Calculated properties

Calculations on Sn2SiGe3 [P3m1] with r2SCAN meta-GGA yield a mean atomic volume of 26.2 Å³ per atom.